tetragonal SrTiO3 [I4/mcm], Re on Ti's site, charge +2, spin 1/2, about C1 symmetry, nucleus: Sr with 12 O at 2.64 to 2.94 Å, 3.43 Å from the atom with the most spin by HSE (remark: some of the distortion may be the host's own; the isotropic part lacks core polarization) -> smallest-magnitude principal value of the ⁸⁷Sr hyperfine tensor -0.33 MHz, ⁸⁷Sr hyperfine principal value A_2 (ordered by magnitude) -0.41 MHz, strontium-87 hyperfine tensor eigenvalue with the largest absolute value -0.77 MHz